| formula | space group | system | theory | result |
|---|---|---|---|---|
| monoclinic hafnia | No. 14 | Mg(Hf)-N(O) associate, defect charge 0, S = 1/2, O position (3 × Hf, d_avg = 2.08 Å), ~C1 point symmetry | hybrid DFT (HSE06) | total spin population on the Hf atoms 0.00 electrons; total spin population on the Mg atoms 0.01 electrons; total spin population on the N atoms 0.71 electrons; total spin population on the O atoms 0.28 electrons |
| HZO | No. 7 | N(O)-Sr(Hf) associate, ferroelectric orthorhombic phase with alternating (001) planes of Hf and Zr, q = +2, S = 1/2, at the O site neighboring 2 Hf and 1 Zr at 2.11 Å on average, near-C1 symmetry | DD-PBE0 on HSE06 geometries | total spin population on the Hf atoms 0.01 electrons; total spin population on the N atoms 0.56 electrons; total spin population on the O atoms 0.40 electrons; total spin population on the Sr atoms 0.00 electrons; total spin population on the Zr atoms 0.03 electrons |